formula; symmetry; system; method; remark; result; expt.
SrO; P63/mmc; -; GGA-PBEsol; -; "polycrystalline shear modulus in the Voigt-Reuss-Hill approximation 25.90 GPa; E_Hill 69.75 GPa; energy relative to the rock-salt phase 74.33 meV atom⁻¹; transverse elastic wave velocity in the polycrystal 2.453 km s⁻¹; Debye temperature (elastic) 302.4 K"; "SrO (Fm-3m): shear modulus = 58.7 GPa, Young's modulus = 142.3 GPa (300 K, Hill average of single-crystal elastic constants), transverse speed of sound = 3.43 km/s (300 K, Hill average of single-crystal elastic constants); SrO (rock salt, Fm-3m): Debye temperature = 437.8 K (298 K, from elastic constants, Hill average of single-crystal elastic constants, ultrasonic pulse)"
CsSbTe2; R3m; +1.2% shear strain between [0001] and [11-20]; TASK; doubtful; harmonic mean of the directional hole effective masses 1.483 m_e; -
Co₃Fe; P6₃/mmc, no. 194; -; GGA-PBEsol; -; "D_calc 9.134 g/cm^3; mean nearest-neighbor separation 2.455 Å; lattice parameter a 4.922 Å; lattice parameter c 4.032 Å; average of the 12 shortest interatomic distances from the Fe site 2.465 Å"; -
HfMoZr4N6; Pm; -; GGA-PBEsol; -; volume 11.4 Å³/atom; -